Task: estimate the CCSD(T)//ωB97X-D3(BJ) result for the gas-phase ion-pair formation e⁻ + NiO(OH) → NiO⁺ + OH⁻ + e⁻ (remark: not checked against measurements).
Answer: 0 K thermochemical threshold energy 10.71 eV

Task: estimate the B2GP-PLYP-D3(BJ)//ωB97X-D3(BJ) result for the gas-phase ion-pair formation e⁻ + nPrNH2 → CH3CH2CHNH2⁺ + H⁻ + e⁻ (parent molecule: propylamine) (remark: not checked against measurements).
Answer: 0 K thermochemical threshold energy 8.79 eV